Calculated properties

## Pd3Se (Cmcm), (100) surface, 7.7 Å film
r2SCAN+SOC results
theoretical bandgap: 0.00 eV

## Sr15CaSb4As4 (Imm2)
r2SCAN meta-GGA results
cell length a: 10.73 Å
b lattice parameter: 10.74 Å
cell parameter along the c axis: 15.27 Å

## Pt4Cu3Sn (I4/mmm)
DFT (PBEsol) results
mean density of states in a window of roughly ±0.2 eV centred on E_F: 0.343 states/eV per atom
Voigt–Reuss–Hill shear modulus: 68.35 GPa
VRH Young's modulus: 185.5 GPa
elastic tensor component C11: 294.4 GPa
elastic tensor component C12: 167.3 GPa
elastic tensor component C13: 192.2 GPa

## Ca4Ti4O11 (Pm), neutral Li interstitial, relative to the pure elements, supercell of 38 atoms
PET-OMat-S (machine-learned potential) results
energy of formation: 1.09 eV

## Cr3Rh7 (C2/m)
MACE-MPA-0 (machine-learned potential) results
remark: not the ground state
volume: 13.8 Å³/atom

## (11-20)-oriented Hf4InC2As surface (P-6m2), 8.3 Å slab
DFT (PBEsol) results
specific surface energy: 2.31 J m-2

## Sr2Ag2In (C2/c)
DFT-LDA results
mean density of states in a window of roughly ±0.2 eV centred on E_F: 0.633 states/eV per atom

## (001)-oriented CrBr2 surface (P4_2/mnm), 9.4 Å slab
PBEsol+U results
remark: doubtful: it includes the strain energy of another functional's geometry
specific surface energy: 0.58 J m-2

## Zr2SSeTe2 (Pm), sheet, 1 layer
HISS+SOC results
remark: doubtful: this k-mesh is coarse for a metal
electron affinity: 4.83 eV

## Pd3Ni3Ge2Si (P-62m)
SevenNet-0 (machine-learned potential) results
remark: doubtful: it relaxed to a cell whose proportions differ from the given one's by over 8%
enthalpy of formation: -0.54 eV atom⁻¹

## (001)-oriented RbBeI3 surface (C2/m), 6.0 Å slab
DFT (PBEsol) results
electron affinity: 1.67 eV

## (010)-oriented CuMnBiSe3 surface (P2_1/m), 7.9 Å slab
HISS results
remark: not the ground state
total magnetic moment per atom: 0.83 μB/atom

## Ca2SF2, (11-20) slab, roughly 10 angstroms thick, using the ordered phase's crystallographic axes, outermost calcium atoms replaced by lead
HSE06 hybrid DFT results
electron affinity: 2.33 eV

## Nb2VAu (P4/mmm)
HSE06 hybrid DFT results
theoretical bandgap: 0.00 eV

## (100)-oriented PuOF surface (P4/nmm), 7.8 Å slab
r2SCAN meta-GGA results
VBM depth below vacuum: 2.03 eV

## (010)-oriented InAl2As3 surface (Cc), 6.2 Å slab
DFT (PBEsol) results
specific surface energy: 0.74 J m-2